Computed values

Compound; Symmetry; Case; Theory; Remark; Result
amorphous InGaZnO4 (cooled at 270 K/ps); -; "Ga atom (neighbours O at 1.87, 1.87 and 1.87 Å; H at 1.53 Å; nearest metal Zn at 3.02 Å; 1.53 Å from the defect) at an O vacancy holding one H (charge +1; as H on metal; the missing O was bonded to 1 In and 3 Zn; nearest metals Zn at 1.9 Å, Zn at 2.3 Å, In at 2.6 Å, Zn at 2.9 Å and Ga at 3.2 Å)"; LAK on r2SCAN geometries; "such values missed their lab check; a learned potential made the glass; includes a lasting rearrangement of the glass"; "gallium-71 quadrupolar coupling C_Q -29.0 MHz; η (EFG) 0.16"
gas-phase reaction MgEtCl → MgCl + Et; -; -; ωB97M-V//PBE0-D3(BJ); not checked against measurements; "bond strength as the dissociation enthalpy at T = 298 K 244.8 kJ/mol; Gibbs free energy of reaction at 298 K and 1 bar 197 kJ/mol; Gibbs free energy of reaction at 500 K and 1 bar 164 kJ/mol; Gibbs free energy of reaction at 700 K and 1 bar 132 kJ/mol"
4-layer MoS2 slab with the stacking sequence AbA CaC BcB CbC; -; sites labeled bottom to top, uppercase for anions and lowercase for cations; LDA; not checked against measurements; calculated electronic band gap 0.82 eV
V_O centre in the near-interface region of the SiO2/4H-SiC(11-20) system; -; distance to interface 1 = 2.0 Å, in a-SiO2, Si coordination number 2; HSE06; "one site in one model; a metastable level; this method missed its lab check"; "+2/+1 CTL referenced to the 4H-SiC VBM 0.06 eV; +2/+1 charge-transition level with respect to the 4H-SiC CBM, positive below it 3.07 eV; defect level (+2/+1) above EV of a-SiO2 2.43 eV; thermodynamic transition level (+2/+1), energy below the conduction band minimum of amorphous SiO2 5.05 eV"
SiCl2OC(CH3)(CHC(CH3)(O)) on the Si-termination of CoSi2(111); -; -; rev-vdW-DF2; -; "shortest O–Si bond length between adsorbate and surface 1.73 Å; shortest C–Co bond length between adsorbate and surface 2.28 Å; shortest C–Si bond length between adsorbate and surface 1.94 Å; shortest Si–Co bond length between adsorbate and surface 2.23 Å; shortest adsorbate-surface Si-Si bond length 2.83 Å; shortest Cl–Si bond length between adsorbate and surface 2.54 Å"
amorphous In-Ga-Zn-O (In:Ga:Zn = 2:2:1); -; O atom (bonded to 2 In, 1 Ga and 1 Zn at 1.89 to 2.15 Å), sample 5, generated by quenching, no defect introduced; r2SCAN with semicore states; "such values missed their lab check; a learned potential made the glass"; ¹⁷O QCC (C_Q) -2.64 MHz
distorted cubic TaN(100) without adsorbates; -; "surface Ta atom (bonded to 5 N, and to Si of the adsorbate; 0.6 Å below the adsorbate-free surface's top heavy atom) beside reacted SiH2I2 (split into H2ISi (on Ta) and I (on Ta)), surface coverage 0.65 nm⁻²"; RPBE ΔSCF on r2SCAN+rVV10 geometries; "its lab check passed, but had no case like this; the thin slab distorts; the surface is metastable, as it has a lower form; the slab is probably too thin, so it may be 0.4 eV off; its calibration, in a metal, may not carry over; other products may be lower"; BE(Ta 4f7/2) relative to the Fermi edge with single-line experimental calibration 23.60 eV
H interstitial in amorphous In-Ga-Zn-O (In:Ga:Zn = 3:2:1); -; number of atoms: 174, sample index: 1, Fermi level: CBM, reference: ½H2; HISS; "a learned potential made the glass; not checked against measurements; includes a lasting rearrangement of the glass"; defect formation energy at the lowest-energy site (q = -1, OH beside two trapped electrons) -0.29 eV
diamond cubic Si; Fd-3m; interstitial N, charge 0, spin 1/2, about Cs symmetry, nucleus: Si with 1 N at 1.77 Å and 3 Si at 2.33 to 2.46 Å, 3.01 Å from the atom with the most spin; PBEsol on HSE06 geometries; the isotropic part lacks core polarization; "²⁹Si isotropic hyperfine coupling constant -58.8 MHz; anisotropic HF interaction constant b for ²⁹Si (defined by A∥ = a + 2b) -1.22 MHz"
gas-phase dissociative electron attachment e⁻ + Ir(MeCp)(CO) → Ir(CO)⁻ + MeCp; -; -; PBE0-D3(BJ)//ωB97X-D3(BJ); "not checked against measurements; a ground state's spin is unsure"; thermochemical threshold at 0 K 2.01 eV
reaction Ru(chd)(CO)2* → Ru(chd)(CO)* + CO* on Ru(10-15); -; chd: 1,3-cyclohexadiene; harmonic transition-state theory on rev-vdW-DF2; this method missed its lab check on barriers; "base-10 logarithm of the forward reaction rate constant in s⁻¹ at 200 °C 12.0; base-10 logarithm of the forward reaction rate constant in s⁻¹ at 300 °C 12.2; base-10 logarithm of the forward reaction rate constant in s⁻¹ at 400 °C 12.4; log10 kb (s⁻¹ per site, unit coverages) at 300 °C 10.8"
the gas-phase dissociation WOS2⁻ → WS2⁻ + O; -; -; ωB97M-V//ωB97X-D3(BJ); not checked against measurements; ΔE_diss(0 K) 7.59 eV
Zn/Hf co-substituted wurtzite AlN with cation-site fractions of 16.7% Zn and 16.7% Hf; -; (0001) epitaxial film, -2% biaxial strain, alloy modeled by one Al32Zn8Hf8N48 SQS; r2SCAN+rVV10; -; "Q_Bader(Al), mean 2.50 e; Q_Bader(Zn), mean 1.09 e; Q_Bader(Hf), mean 2.31 e; Q_Bader(N), mean -2.23 e"
interstitial H near the interface of Al2O3 on As-terminated In0.5Ga0.5As(001); -; 0.3 Å into the amorphous Al2O3 from interface 2, the lower As-terminated (001) face of In0.5Ga0.5As against Al2O3, bonded to 1 O at charge +1, bonded to 2 Al at charge -1; HSE06; "one site in one model; shallow levels aren't counted; includes a wider rearrangement of the stack"; equilibrium defect charge state across the full band gap of In0.5Ga0.5As 1 e
the reaction Ti(N(CH3)2)(Cp)* → Ti(Cp)* + N(CH3)2* on Al-terminated γ-TiAl(110); -; -; RPBE//rev-vdW-DF2; may include the slab's own magnetism; intrinsic activation energy of the surface step, from the adsorbed reactant 0.92 eV
an isolated pair of neutral B and Se atoms; -; lowest electronic state found, relative to the separate atoms; scalar-relativistic CCSD(T); not checked against measurements; "interatomic potential at 0.8 Å 82.04 eV; interatomic potential at 0.9 Å 51.72 eV; interatomic potential at 1 Å 31.31 eV; interatomic potential at 1.1 Å 17.46 eV; interatomic potential at 1.2 Å 8.283 eV; interatomic potential at 1.3 Å 2.410 eV"